Computed values

Calculations on Mo(CO)6 adsorbed on a full inhibitor layer of butyl(dimethylamino)dimethylsilane (bound by SiMe2(nBu)(NMe2) + H* → SiC6H15* + C2H7N; 2.1 per nm²) on amorphous SiO₂ with 4.1 OH per 100 Å² of surface (simulation cell cross-section 1.45 nm²) with transition-state theory on HSE06-D3(BJ)//r²SCAN+rVV10 (remark: not checked against measurements; one patch of a glass that a learned potential made; the slab has a lower form; with estimated vibrations) yield a log10 of the rate constant of molecular desorption in s⁻¹ (150 °C) of 11.6 and a log10 of the rate constant of molecular desorption in s⁻¹ (250 °C) of 12.6.